With PBEsol on r2SCAN+rVV10 geometries, we obtain for TiO2:Al (rutile, 2 Al_Ti + 1 V_O in 8 f.u.) (lowest-energy configuration found, (110) film strained 50% of the way to the RuO2 lattice, space group Cm, ideal rutile axes with a ≤ b) (remark: this method missed its lab check) an a-axis high-frequency permittivity ε∞ of 5.65, a b-axis optical permittivity of 5.65 and an ε∞ along c of 6.50.